* cuprostibite (dicopper antimonide), point defect Pb_Sb, substituted fraction x = 1/8: r2SCAN+SOC average DOS within approximately ±0.4 eV of the Fermi level 0.287 states/eV per atom
* TiVGe4 in F222, no. 22, point defect Nb_V, substituted fraction x = 1/6: r2SCAN+rVV10 average DOS within approximately ±0.4 eV of the Fermi level 0.417 states/eV per atom
* CeIr3 in R-3m, no. 166: DFT (PBEsol) (remark: doubtful: the average over energy may be far from the value at the Fermi level itself, and can even change the other way) average DOS within approximately ±0.4 eV of the Fermi level 1.546 states/eV per atom
* Rh2Al5 in P63/mmc, no. 194: DFT (r2SCAN) average DOS within approximately ±0.4 eV of the Fermi level 0.152 states/eV per atom
* BaFe2Al9 in P6/mmm, no. 191: DFT (PBEsol) (remark: doubtful) average DOS within approximately ±0.4 eV of the Fermi level 0.531 states/eV per atom
* pyrite-type platinum dibismuthide in Pa-3, no. 205: DFT (PBE) average DOS within approximately ±0.4 eV of the Fermi level 0.322 states/eV per atom
* ZnAl2 in P-3m1, no. 164, neutral point defect V_Zn, 24 atoms per supercell: DFT (PBEsol) average DOS within approximately ±0.4 eV of the Fermi level 0.388 states/eV per atom
* Nb2AlC MAX phase in P63/mmc, no. 194, point defect B_C, substituted fraction x = 1/8: DFT (PBE) average DOS within approximately ±0.4 eV of the Fermi level 0.355 states/eV per atom
* θ-tantalum mononitride in P-6m2, no. 187, neutral point defect H_i, 36 atoms per supercell: DFT (PBEsol) average DOS within approximately ±0.4 eV of the Fermi level 0.070 states/eV per atom
* VMo3Te8 in Pm, no. 6, point defect Br_Te (site 4 of 8), substituted fraction x = 1/16: DFT (LDA) average DOS within approximately ±0.4 eV of the Fermi level 0.401 states/eV per atom
* Pd12In3Pb in Im-3m, no. 229: DFT (PBE) (remark: doubtful) average DOS within approximately ±0.4 eV of the Fermi level 0.629 states/eV per atom
* TiSnSe4 in P-3m1: DFT (LDA) average DOS within approximately ±0.4 eV of the Fermi level 0.280 states/eV per atom